crystal, system, theory, remark, result
first transition state in the aqueous cleavage of the Hf-O bond of Hf(OH)3-OHf(OH)3 (a cluster model of HfO2) by oxalic acid, "3 further explicit waters, etchant at 1 mol/L, a path on which the metal first binds the new group; at this point: Hf-O forms", ωB97M-V/SMD//B3LYP-D4, -, WBI(Hf–O_leaving) 0.53; WBI of the forming Hf–O bond 0.05
the first transition state in the aqueous cleavage of the Hf-O bond of Hf(OH)F2-OHf(OH)3 (a cluster model of HfO2) by HF with H3O⁺, "3 further explicit waters, etchant at 1 mol/L, its parts already together, a path on which the metal first binds the new group; at this point: Hf-F forms", ωB97M-V/SMD//B3LYP-D4, a structure keeps a stray imaginary mode, WBI(Hf–O_leaving) 0.92; IAO charge on the central Hf atom 1.82 e; IAO charge on the leaving O -0.81 e; WBI of the forming Hf–F bond 0.12